First-principles data

Within r2SCAN+rVV10, Bi_6 on H-terminated Si(100)-(2×1), one H per dimer atom (most favorable stacked or standing-up configuration) is found to have a min. d(Bi–Bi), intracluster of 2.99 Å, a d_min to surface H of 2.81 Å, a qB(cluster) of 0.18 e, a cluster net spin magnetic moment from Hirshfeld analysis of 0.0 μ_B and an energy to detach the cluster from the support with its shape held frozen (positive if bound) of 0.93 eV.
The reaction NH2* → NH* + H* (decomposition of an adsorbed fragment; the group's H moves to a surface N atom that is three or more bonds from its site, and its N atom bonds to a surface Ga atom that is two bonds from its site) at two bonded surface atoms (Ga-NH2 and N-H) on otherwise clean GaN(11-20) surface (surface cell area 1.14 nm²) was studied in r2SCAN+rVV10, where its H–N distance for the bond formed in the reaction, in the product equals 1.04 Å and its N–Ga distance for the bond formed in the reaction, in the product equals 2.07 Å.